DFT results

Compound	Symmetry	System	Functional	Remark	Result
IrNb	P4/mmm	W at the Nb position, W doping level: 4.17%	DFT-r2SCAN	-	electronic density of states near the Fermi level (within about 0.4 eV) 0.759 states/eV per atom
B2 CoGa	Pm-3m	Fe at the Co position, substitution level 1/16	vdW-DF-cx	-	electronic density of states near the Fermi level (within about 0.4 eV) 0.568 states/eV per atom
HfN5TiZr3	I4mm	-	DFT-HSE06	-	electronic density of states near the Fermi level (within about 0.4 eV) 0.302 states/eV per atom
AlCoRu	F-43m	neutral Al monovacancy, 24 atoms per supercell	HSE12s	-	electronic density of states near the Fermi level (within about 0.4 eV) 0.411 states/eV per atom; spin polarization near the Fermi level -47.14 %; net μ_spin per cell 28.43 μ_B; largest atomic spin magnetic moment 2.473 μ_B
AgBa4Rh2	I-42d	Cu at the Ag position, substitution level 1/4	DFT-PBEsol	-	electronic density of states near the Fermi level (within about 0.4 eV) 0.487 states/eV per atom
AlPtU	P-62m	Sn at the Al position, substitution level 1/9	rVV10	-	electronic density of states near the Fermi level (within about 0.4 eV) 1.578 states/eV per atom; spin polarization near the Fermi level 64.00 %; net μ_spin per cell 18.98 μ_B; largest atomic spin magnetic moment 1.882 μ_B
LaPtSb	P63mc	-	optB88-vdW	-	electronic density of states near the Fermi level (within about 0.4 eV) 0.344 states/eV per atom
CuSnTi2	P4/mmm	Pd at the Cu position, substitution level 1/8	DFT-r2SCAN	-	electronic density of states near the Fermi level (within about 0.4 eV) 0.976 states/eV per atom
NbO6Ta2	P42/mnm	neutral Ta monovacancy, 36 atoms per supercell	r2SCAN+SOC	-	electronic density of states near the Fermi level (within about 0.4 eV) 0.234 states/eV per atom
NbS	P3m1	Na at the Nb position, substitution level 1/18	DFT-r2SCAN	-	electronic density of states near the Fermi level (within about 0.4 eV) 0.547 states/eV per atom
Al4CuLa2Pd3	P-4m2	-	SOGGA	-	electronic density of states near the Fermi level (within about 0.4 eV) 0.733 states/eV per atom
Cu2Al3	P-3m1	Zr substituting for Cu, 1 in 18	AM05	-	electronic density of states near the Fermi level (within about 0.4 eV) 0.316 states/eV per atom
AlCu3	Immm	-	DFT (LDA)	-	electronic density of states near the Fermi level (within about 0.4 eV) 0.266 states/eV per atom
RuSb3Zr5	P63/mcm	-	BEEF-vdW	-	electronic density of states near the Fermi level (within about 0.4 eV) 0.793 states/eV per atom
Te8VZr3	R-3m	Sb at the Te position (next to 1 V and 2 Zr), substitution level 1/16	r2SCAN+D3(BJ)	-	electronic density of states near the Fermi level (within about 0.4 eV) 0.427 states/eV per atom; spin polarization near the Fermi level 34.31 %; net μ_spin per cell 2.774 μ_B; largest atomic spin magnetic moment 1.878 μ_B
CaLa2NSb	P4/mmm	neutral Ca monovacancy, 30 atoms per supercell	DFT-r2SCAN	-	electronic density of states near the Fermi level (within about 0.4 eV) 0.572 states/eV per atom
Co3FeSi4	R3	Ga at the Si position (next to 6 Co, 1 Fe and 6 Si), substitution level 1/16	DFT-PBEsol	-	electronic density of states near the Fermi level (within about 0.4 eV) 0.618 states/eV per atom; spin polarization near the Fermi level -24.21 %; net μ_spin per cell 4.691 μ_B; largest atomic spin magnetic moment 0.480 μ_B
Cu10ScZr	Pmmm	neutral Cu monovacancy (site 4 of 5), 24 atoms per supercell	DFT-r2SCAN	-	electronic density of states near the Fermi level (within about 0.4 eV) 0.636 states/eV per atom
Nb2MoCrN4	C2/m	neutral Cr-on-Nb antisite, 32-atom cell	r2SCAN+rVV10	doubtful	electronic density of states near the Fermi level (within about 0.4 eV) 0.243 states/eV per atom; spin polarization near the Fermi level 8.21 %; net μ_spin per cell 0.265 μ_B; largest atomic spin magnetic moment 2.408 μ_B
FePt4Ni4	I4/mmm	neutral Ni vacancy, 27-atom cell	DFT-PBEsol	-	electronic density of states near the Fermi level (within about 0.4 eV) 1.135 states/eV per atom; spin polarization near the Fermi level -21.85 %; net μ_spin per cell 19.76 μ_B; largest atomic spin magnetic moment 3.042 μ_B
CrPt9Cu2	P4/mmm	neutral Cu vacancy, 48-atom cell	DFT-PBEsol	-	electronic density of states near the Fermi level (within about 0.4 eV) 1.029 states/eV per atom; spin polarization near the Fermi level 16.67 %; net μ_spin per cell 10.32 μ_B; largest atomic spin magnetic moment 2.442 μ_B
CoHfNbSi2	C2/m	Ge at the Si position (next to 3 Co, 4 Hf, 1 Nb and 1 Si), substitution level 1/12	DFT-PBEsol	-	electronic density of states near the Fermi level (within about 0.4 eV) 0.599 states/eV per atom
TaZn2	P63/mmc	Ga substituting for Zn (6-fold site), 4.17% Ga	MS-PBEl	doubtful: the average over energy may be far from the value at the Fermi level itself, and can even change the other way	electronic density of states near the Fermi level (within about 0.4 eV) 0.516 states/eV per atom
In4IrPd3	P4/mmm	neutral In monovacancy (next to 6 In and 8 Pd), 32 atoms per supercell	r2SCAN+SOC	-	electronic density of states near the Fermi level (within about 0.4 eV) 0.351 states/eV per atom
Ag6Ba2Sr	P-31m	neutral C in an interstitial position, 27 atoms per supercell	DFT-HSE06	-	electronic density of states near the Fermi level (within about 0.4 eV) 0.354 states/eV per atom
L12 InPt3	Pm-3m	Au at the In position, substitution level 1/8	WC	-	electronic density of states near the Fermi level (within about 0.4 eV) 0.788 states/eV per atom
A15 AuTa3	-	vanadium at the Ta position, substitution level 1/24	DFT-PBEsol	-	electronic density of states near the Fermi level (within about 0.4 eV) 1.100 states/eV per atom; spin polarization near the Fermi level 1.63 %; net μ_spin per cell 2.035 μ_B; largest atomic spin magnetic moment 0.652 μ_B
Zn3Al5	R-3m	-	DFT-r2SCAN	-	electronic density of states near the Fermi level (within about 0.4 eV) 0.348 states/eV per atom
CaLa9Y2	P4/mmm	neutral Y monovacancy, 24 atoms per supercell	DFT-PBEsol	-	electronic density of states near the Fermi level (within about 0.4 eV) 1.533 states/eV per atom
AuCu4Pd2Sn	Amm2	-	BLYP	-	electronic density of states near the Fermi level (within about 0.4 eV) 0.337 states/eV per atom
Ge3Sn2	I41	neutral Ge interstitial, 30 atoms per supercell	DFT-PBEsol	-	electronic density of states near the Fermi level (within about 0.4 eV) 0.225 states/eV per atom
BaCa3Fe2O12Sr2	P-4	-	DFT-r2SCAN	doubtful	electronic density of states near the Fermi level (within about 0.4 eV) 0.242 states/eV per atom; spin polarization near the Fermi level -83.94 %